DFT results

With DFT (PBEsol), we obtain for Ga2 Mg1 Pd4 Sc1 in R$\bar{3}$m, rhombohedral a lowest optical phonon at the zone centre (negative if imaginary) of 48.77 cm⁻¹.

With DFT (PBEsol), we obtain for Au8 Ga2 Sc1 in C2/m, monoclinic a lowest optical phonon at the zone centre (negative if imaginary) of 35.49 cm⁻¹.

Calculations on Co1 Rh1 in C2/m, monoclinic with DFT (PBEsol) yield a lowest optical phonon at the zone centre (negative if imaginary) of 118.7 cm⁻¹.

With DFT (PBEsol), we obtain for Ba1 Ga3 Ni1 in I4mm, tetragonal a lowest optical phonon at the zone centre (negative if imaginary) of 84.24 cm⁻¹.

With PET-OMat-S (machine-learned potential), we obtain for Ga1 La1 Ni1 in P6$_{3}$/mmc, hexagonal (remark: doubtful: it relaxed to a cell whose proportions differ from the given one's by over 8%) a lowest optical phonon at the zone centre (negative if imaginary) of 74.96 cm⁻¹.

Calculations on Cd2 In2 O5 in R3m, rhombohedral with DFT (PBEsol) yield a lowest optical phonon at the zone centre (negative if imaginary) of 37.75 cm⁻¹.

With EAM (force field), we obtain for Ag3 Co1 Cu2 in P3m1, trigonal a lowest optical phonon at the zone centre (negative if imaginary) of 43.35 cm⁻¹.

With DFT (PBEsol), we obtain for AuCu4 in I4/m a lowest optical phonon at the zone centre (negative if imaginary) of 122.1 cm⁻¹.

Calculations on PdAu8Zn6 in R-3 with SevenNet-0 (machine-learned potential) yield a lowest optical phonon at the zone centre (negative if imaginary) of 17.80 cm⁻¹.

With PET-OMAD-S (machine-learned potential), we obtain for La1 Se5 Y4 in R$\bar{3}$m, rhombohedral a lowest optical phonon at the zone centre (negative if imaginary) of 58.48 cm⁻¹.

With SevenNet-0 (machine-learned potential), we obtain for Ge1 O6 Sc1 Ta1 in P4$_{2}$nm, tetragonal a lowest optical phonon at the zone centre (negative if imaginary) of 77.94 cm⁻¹.

Calculations on Fe2PdNi in I4/mmm with DFT (PBEsol) yield a lowest optical phonon at the zone centre (negative if imaginary) of 159.2 cm⁻¹.

With DFT (PBEsol), we obtain for MnFe2F8 in I-42m (remark: not the ground state) a lowest optical phonon at the zone centre (negative if imaginary) of -96.18 cm⁻¹.

Calculations on Cl6 Fe1 Fr2 Na1 in Fm$\bar{3}$m, cubic with DFT (PBEsol) yield a lowest optical phonon at the zone centre (negative if imaginary) of 40.53 cm⁻¹.

Calculations on Sn2Ge3C in P3m1 with MACE-MPA-0 (machine-learned potential) yield a lowest optical phonon at the zone centre (negative if imaginary) of 41.92 cm⁻¹.

With DFT (PBEsol), we obtain for Zr2MoAu in P4/mmm a lowest optical phonon at the zone centre (negative if imaginary) of 104.4 cm⁻¹.